Simulation summary

When a neutral Re vacancy in LiReO3 in R3c (40-atom cell) is calculated with HISS, the density of states within about 0.4 eV of the Fermi level is 0.223 states/eV per atom. When a germanium-for-tantalum substitution (Ge_Ta) in hexagonal Ta₂N in P3̄1m (dopant: Ge, 16.7%) is calculated with DFT-r2SCAN, the density of states within about 0.4 eV of the Fermi level is 0.346 states/eV per atom. We ran DFT (LDA) on a neutral O interstitial in Zr4CO in Pnc2 (24-atom cell) and found that its density of states within about 0.4 eV of the Fermi level is 0.677 states/eV per atom. When a cobalt-for-rhodium substitution (Co_Rh) in CsCl-type RhAl (1/16 substitution) is calculated with DFT-r2SCAN, the density of states within about 0.4 eV of the Fermi level is 0.311 states/eV per atom. When a neutral O interstitial in TiNb2Al9 in Fmmm (36-atom cell) is calculated with DFT-HSE06, the density of states within about 0.4 eV of the Fermi level is 0.232 states/eV per atom. We ran DFT-PBEsol on a neutral Sc-on-Zn antisite (next to 3 Ca, 1 Mg, 4 Sc and 6 Zn) in CaMgSc2Zn4 in R-3m (32-atom cell) and found that its density of states within about 0.4 eV of the Fermi level is 0.654 states/eV per atom. When a tin-for-germanium substitution (Sn_Ge) (next to 2 Co and 4 Fe) in Fe₅CoGe₆ in P2/m (1/12 substitution) is calculated with DFT-HSE06, the density of states within about 0.4 eV of the Fermi level is 0.306 states/eV per atom, the spin polarisation near the Fermi level is -3.65 %, the net spin moment of the cell is 30.77 μB and the largest spin moment on one atom is 2.980 μB. When Cu substituting for Zn in SrMgZn in P-6m2 (1 in 12) is calculated with DFT-PBEsol, the density of states within about 0.4 eV of the Fermi level is 0.750 states/eV per atom.